Calculated properties

HSE06 on r2SCAN geometries run on amorphous In-Zn oxide (In:Zn = 2:1), O atom (bonded to 3 In and 1 Zn; 3.24 Å from the defect) at interstitial H (charge -1; as H on metal; nearest metals In at 1.9 Å, In at 2.0 Å, Zn at 2.9 Å, In at 3.1 Å and In at 3.1 Å) (remark: such values missed their lab check; a learned potential made the glass; usually not the lowest form at this charge) finished: NQCC C_Q for ¹⁷O = 2.75 MHz
LAK on r2SCAN geometries run on amorphous multicomponent oxide with In, Ga and Zn cations in a mole ratio of 1:1:4, Zn atom (bonded to 4 O at 1.92 to 2.10 Å), quenched, defect-free, sample ID 5 (remark: such values missed their lab check; a learned potential made the glass) finished: ⁶⁷Zn quadrupolar coupling constant C_Q = 23.5 MHz
r2SCAN + T-matrix and Boltzmann transport run on bixbyite indium oxide, Zn atom occupying an In lattice site, indium site with C2 site symmetry, charge +3, 2 unpaired electrons, no scattering by free carriers, 1e20 defects per cm³ (remark: this method missed its lab check on dopants that give free carriers; the defect's scattering is probably a little low; leaves out scattering by the defect's spin or reorientation; rough, as an atom is too loosely held to be harmonic; sensitive to a small gap between the defect's levels) finished: κ_L at 200 K = 11.1 W/(m·K), κ_L at 400 K = 6.53 W/(m·K), κ_L at 600 K = 4.84 W/(m·K)
r²SCAN run on rock-salt magnesium oxide, H interstitial complexed with a Na atom occupying a Mg lattice site, charge 0, Cs symmetry, local vibrational mode: the highest of 3, mainly a stretch of O-H finished: harmonic wavenumber = 3616 cm⁻¹, harmonic wavenumber with deuterium substituted for the hydrogen atom of the defect = 2635 cm⁻¹, harmonic LVM frequency with one ¹⁶O located 0.96 Å from the defect H replaced by ¹⁸O = 3604 cm⁻¹
transition-state theory on r2SCAN+rVV10 run on a single Pd adatom on Ru(0001) (remark: this method missed its lab check on barriers; the program warned about an electronic state) finished: adatom hop rate per path along the easy diffusion direction at 25 °C = 3.2e+09 s⁻¹, adatom hop rate per path along the easy diffusion direction at 100 °C = 1.1e+10 s⁻¹, adatom hop rate per path along the easy diffusion direction at 250 °C = 4.9e+10 s⁻¹
G0W0@ωB97X-D3(BJ)//ωB97X-D3(BJ) run on gaseous W(O)Me2, name: dimethyloxotungsten (remark: not checked against measurements; a ground state's spin is unsure) finished: ionisation energy of occupied level 7, counted from the highest, degenerate levels grouped = 12.8 eV, ionisation energy of occupied level 8, counted from the highest, degenerate levels grouped = 12.9 eV, ionisation energy of occupied level 9, counted from the highest, degenerate levels grouped = 14.2 eV, ionisation energy of occupied level 10, counted from the highest, degenerate levels grouped = 14.2 eV, ionisation energy of occupied level 11, counted from the highest, degenerate levels grouped = 14.4 eV, ionisation energy of occupied level 12, counted from the highest, degenerate levels grouped = 22.1 eV
r2SCAN+rVV10 run on La-substituted Pbca ZrO₂ (antipolar orthorhombic), La/(all cations) = 6.25%, compensating O vacancy site fraction = 1.56%, film constrained in plane to the (001) net of the polar phase, biaxially strained by -1%, own lowest-energy orientation, alloy modeled by one Zr₃₀La₂O₆₃ SQS finished: mean atomic charge of La from Bader analysis = 2.13 e, mean atomic charge of Zr from Bader analysis = 2.68 e, mean atomic charge of O from Bader analysis = -1.34 e
HSE run on amorphous In-Zn oxide (In:Zn = 1:5), O vacancy with one H 2.0 Å away (charge 0; as H on metal; the missing O was bonded to 4 Zn; the metals nearest to the vacant site are Zn at 1.9 Å, Zn at 1.9 Å, Zn at 2.3 Å, Zn at 2.4 Å and Zn at 3.4 Å) (remark: not checked against measurements; a learned potential made the glass; it may ionize in a larger cell) finished: E_q − ½(E_(q−1) + E_(q+1)) (> 0: charge state q never stable) = 0.79 eV
PBE0-D3(BJ)/SMD//B3LYP-D4 run on breaking of the Sn-O bond in a cluster model of SnO₂, Sn(OH)F₂-OSn(OH)₃, on reaction with HF in the aqueous phase, extra explicit waters: 3, etchant: 1 M, path: new group binds to the metal first (remark: this method missed its lab check; the metal has fewer neighbors than in many solids, so may react far more easily than its film; the metal may hold too few waters; ωB97M-V's barriers on metals are below measured ones; forms with a further bridge, which can be much lower, were left out) finished: effective activation Gibbs energy at 25 °C (maximum rise above the lowest preceding minimum, reactants included) = 59.5 kJ mol⁻¹, log10 of the pseudo-first-order Eyring rate constant per bond in s⁻¹ at 25 °C and 1 mol/L etchant = 2.4
r2SCAN+rVV10 run on layered hexagonal (held flat) AlN with Y on 33.3% of the cation sites, clamped to the wurtzite phase's (0001) plane at 0% biaxial strain, one quasi-random Al32Y16N48 cell finished: effective coordination number around Al = 3.4, mean bond distance of Al to its bonded neighbours = 1.859 Å, effective coordination number around Y = 4.2, mean bond distance of Y to its bonded neighbours = 2.194 Å, effective coordination number around N = 2.9, mean bond distance of N to its bonded neighbours = 1.900 Å
ωB97M-V/SMD//B3LYP-D4 run on second transition state in the aqueous cleavage of the Ge-Ge bond of Ge(OGeH3)2(GeH3)-GeH3 (a cluster model of germanium under its native oxide) by HF2⁻, 3 further explicit waters, etchant at 1 mol/L, direct path with no adduct; at this point: Ge-F forms and H transfer finished: IAO charge on the central Ge atom = 1.35 e, IAO-derived partial atomic charge on the Ge being displaced = -0.40 e, Wiberg bond order (WBO) of the forming germanium–fluorine bond = 0.14
r2SCAN ΔSCF on r2SCAN+rVV10 geometries run on Ge(100)-(2×1), with one OH and one H on each dimer, and every OH on the same side of the row, surface O atom (bonded to Ge, and to Si of the adsorbate; 0.1 Å above the adsorbate-free surface's top heavy atom) beside the adsorbed product of the step O-H* + SiH2Cl2 → O-SiH2Cl* + HCl, coverage 0.78 per nm² (remark: its lab check passed, but had no case like this; the product may have lower forms) finished: binding energy E_b of the oxygen 1s level with respect to the vacuum level of the surface without adsorbates (calibrated to one measured line) = 535.87 eV
r2SCAN on HSE06 geometries run on hexagonal boron nitride, O atom occupying a N lattice site complexed with a B-on-N antisite, charge state 0, total spin S = 1/2, near-C1 symmetry, experimental lattice constants finished: total spin population on the B atoms = 0.81 electrons, total spin population on the N atoms = 0.18 electrons, total spin population on the O atoms = 0.01 electrons
HSE06-D3(BJ)//r2SCAN+rVV10 with a ωB97M-V cluster correction run on OH-terminated α-cristobalite SiO₂(101) with 4.9 OH nm⁻² as single silanols, reaction O-AlMe2* + H2 → O-AlHMe* + CH4 (co-reactant's ligand exchange; following O-H* + AlMe3 → O-AlMe2* + CH4; the grafted Al is bonded to one O and one OH of the surface), lateral cell size 1.63 nm² (remark: not checked against measurements; includes a rearrangement after desorption) finished: gaseous product desorption energy = -0.49 eV
B2GP-PLYP-D3(BJ)//ωB97X-D3(BJ) run on the gas-phase ion-pair formation e⁻ + Hf(NMe2)3(OSiH3) → Hf(NMe2)2(OSiH3)⁺ + NMe2⁻ + e⁻ (remark: not checked against measurements) finished: reaction threshold energy from thermochemistry at 0 K = 9.32 eV
rev-vdW-DF2 run on CHCHCC adsorbate on the Si/Ti-terminated Ti₅Si₃(0001) facet (remark: the program warned about an electronic state) finished: d(C_ads–Si_surf), shortest = 1.83 Å, d(C_ads–Ti_surf), shortest = 2.08 Å, maximum C-C bond length within the adsorbate = 1.44 Å, r(C–H) within the adsorbate = 1.10 Å
transition-state theory with Eckart tunneling on PW6B95-D3(BJ)//ωB97X-D3(BJ) run on gas-phase protolysis Cu(iPr-amd) + (CH3)3CNH2 → Cu((CH3)3CNH) + HiPr-amd, HiPr-amd: N,N'-diisopropylacetamidine, iPr-amd: N,N'-diisopropylacetamidinate (remark: the same calculation in ωB97M-V missed its lab check on rates; in ωB97M-V at 300 °C it's limited by the products' separation, so only an upper bound; overstated, as the saddle lies below the reactants; the pair may be trapped as a complex) finished: log10(k_∞/cm³ molecule⁻¹ s⁻¹) at 100 °C = -17.9, log10(k_∞/cm³ molecule⁻¹ s⁻¹) at 200 °C = -15.9, log10(k_∞/cm³ molecule⁻¹ s⁻¹) at 300 °C = -14.6, log10(k_∞/cm³ molecule⁻¹ s⁻¹) at 400 °C = -13.7
RPBE on rescaled r2SCAN geometries run on PtAl₂ (platinum dialuminide) (space group Fm-3m), free-standing (110) nanofilm (thickness 1.88 nm), at 300 K, for charge transport in the [1-10] direction in a slab of 9 atomic planes (remark: not checked against measurements) finished: width-normalised Sharvin conductance G_Sh/W = 15.6 G₀/nm, G_ballistic/A = 0.635 ×10¹⁵ S/m², ballistic conductance per unit area relative to bulk = 0.734, bulk-normalized conductivity (CRTA, same τ as bulk) = 0.566
PBEsol on HSE06 geometries run on Si2N2O (space group Cmc21), C on N's site next to N on O's site, charge -1, spin 1/2, about C1 symmetry, nucleus: Si with 1 O at 1.63 Å, 2 N at 1.72 to 1.74 Å and 1 C at 1.79 Å, 1.79 Å from the atom with the most spin finished: integrated spin magnetization in the atom's Voronoi volume = 0.021 electrons
harmonic transition-state theory on r2SCAN+rVV10//rev-vdW-DF2 run on SiH₃N(CH₃)₂(ads) → SiH₂N(CH₃)₂(ads) + H(ads) on Si-terminated NiSi₂(111), N(CH₃)₂-precovered at 3.5 nm⁻², lateral cell area: 1.15 nm² (remark: the same calculation in rev-vdW-DF2 missed its lab check on clean surfaces' barriers; may be too fast, as any rise to the separated fragments isn't counted) finished: log10 k_fwd (s⁻¹) at 200 °C = 2.6, log10 k_fwd (s⁻¹) at 300 °C = 4.0, log10 k_fwd (s⁻¹) at 400 °C = 5.0, log10 of the reactive sticking coefficient at 300 °C, neglecting site blocking by the layer = -8.1
ωB97M-V/C-PCM//B3LYP-D4 run on silicon native-oxide cluster Si(OSiH₃)₂(SiH₃)-H: Si-H cleavage by aqueous HF₂⁻ with NH₄⁺, associative route in 1 M pre-associated etchant with 3 extra explicit solvent waters (remark: this method missed its lab check; the change with temperature is unreliable) finished: per-bond log10 TST rate (rate in s⁻¹) for 1 M preassociated etchant at T = 80 °C = 1.1
LAK ΔSCF on r2SCAN geometries run on amorphous multicomponent oxide with In, Ga and Zn cations in a mole ratio of 1:1:2, O atom (neighbours Ga at 1.94 Å (which has 4 O), In at 2.10 Å (5 O), In at 2.16 Å (6 O); 1.68 Å from the defect) at an O vacancy (charge +2; the missing O was bonded to 4 In; nearest metals In at 2.3 Å, In at 2.4 Å, In at 2.4 Å, Zn at 2.8 Å and In at 3.3 Å) (remark: not checked against measurements; a learned potential made the glass; includes a lasting rearrangement of the glass; without the cell's charged background, about 0.2 eV higher per unit of positive charge) finished: O 1s core-level binding energy shift relative to the O average in the defect-free film = 0.00 eV
r2SCAN on HSE06 geometries run on C (carbon) (space group Fd-3m), Al–vacancy pair, charge -1, spin 1, about D3d symmetry, nucleus: C with 4 C at 1.54 to 1.55 Å, 2.46 Å from the atom with the most spin, mean of 6 alike (remark: in a test radical the isotropic part was over 25% off the all-electron value) finished: carbon-13 contact hyperfine coupling = 5.67 MHz, anisotropic ¹³C HFC A_aniso (A∥ = A_iso + 2A_aniso) = 1.15 MHz
r²SCAN run on V_O + F near the HfO₂/Si(001) interface, 6.5 Å deep in a-HfO₂ from interface 1 (top (001) surface of Si) (remark: one site in one model; a lower structure may be missing; not checked against measurements) finished: passivation reaction energy referenced to molecular F₂ (E_F at Si mid-gap, negative = exothermic) = -5.83 eV, reaction energy for passivation by HF with release of 1/2 H₂ (E_F at Si mid-gap, negative = exothermic) = -3.01 eV
r2SCAN+rVV10//rev-vdW-DF2 run on reaction [Al(N(CH3)2)3]2(g) + 1/2 [NiCl2]2(g) → Ni(s) + 2 Al(N(CH3)2)2Cl(g) + 2 CH3NCH2(g) + H2(g) (remark: this method missed its lab check, putting depositions too far uphill) finished: electronic contribution to the reaction energy = 2.41 eV, free energy change of the reaction at 200 °C, 1 bar of each gas = -0.71 eV, free energy change of the reaction at 300 °C, 1 bar of each gas = -1.28 eV, free energy change of the reaction at 400 °C, 1 bar of each gas = -1.84 eV
ωB97X-D3(BJ) run on the gas-phase ligand exchange SiBr4 + Al(N(CH3)2)3 → SiBr3N(CH3)2 + Al(N(CH3)2)2Br finished: distance between the newly bonded Si and N atoms in the first product = 1.69 Å, Mayer bond index for the Si-N bond formed in the first product = 1.29, Hirshfeld atomic charge of silicon in product 1 = 0.32 e, length of the newly formed Al–Br bond in the second product = 2.26 Å, Mayer's bond order for the new aluminum-bromine bond in the second-listed product = 1.12, q_Hirshfeld(Al) in product 2 = 0.54 e
r²SCAN run on am-Ga₂O₃, O atom (bonded to 3 Ga; 2.38 Å from the defect) at interstitial H (charge -1; as H on metal; nearest metals Ga at 1.5 Å, Ga at 2.2 Å, Ga at 2.7 Å, Ga at 2.8 Å and Ga at 2.9 Å) (remark: not checked against measurements; a learned potential made the glass; usually not the lowest form at this charge; without the cell's charged background, about 0.2 eV higher per unit of positive charge; with the core hole its sign may differ) finished: initial-state chemical shift of the O 1s binding energy from its mean in the defect-free film = 0.04 eV, initial-state O 1s core-level shift (CLS) from the same atom's binding energy in the pristine structure = -0.11 eV
RPBE run on 3-atom rhenium cluster supported on bare β-Mo₂N(001), lowest-lying isomer found, unreacted with the support (remark: the same calculation in r2SCAN+rVV10 missed its lab check; rests on an intact structure that is metastable against reacting with the surface) finished: E_b/n relative to isolated adatoms (positive = attractive) = 0.63 eV, per-atom energy with the bulk metal as zero = 2.13 eV, binding energy per atom relative to free atoms (positive = bound) = 4.92 eV
DD-PBE0 on HSE06 geometries run on monoclinic zirconia (space group P2₁/c), Hf atom occupying a Zr lattice site complexed with a Ga atom occupying a Zr lattice site, charge 0, spin 1/2, about C1 symmetry, nucleus: Zr with 7 O at 2.03 to 2.28 Å, 2.28 Å from the atom with the most spin (remark: a lower, rearranged state exists) finished: integrated spin magnetization in the atom's Voronoi volume = -0.011 electrons
HSE06 on r2SCAN geometries run on BAs (boron arsenide) (space group F-43m), C_As substitutional defect at a 90° Shockley partial with B core, Burgers vector 1/6⟨112⟩, line along ⟨110⟩, glide plane (111), core structure: glide set, with the double-period reconstruction, one defect per 13.5 Å of line (remark: not checked against measurements; includes the potential of a charged line, which depends on the cell) finished: core-site defect level (+1/-1) above bulk E_v = 0.27 eV
rev-vdW-DF2 run on SiBrCl₂* → SiCl₂* + Br* on the Mo/Si-terminated (110) surface of tetragonal MoSi₂ (remark: not checked against measurements) finished: reaction energy for separately adsorbed reactants and products = -0.11 eV
r2SCAN+rVV10 run on clean GaAs(110) with adsorbed F₂, coverage 0.74 per nm², reacted: split into F (on As) and F (on Ga), 1 F-F bond opened (remark: this method missed its lab check) finished: reactive chemisorption energy, gas-phase reference (negative = exothermic) = -6.23 eV